First-principles data

DFT-r2SCAN run on Pb₂HfO₆ [P4₂/mnm] finished: calculated bandgap = 1.10 eV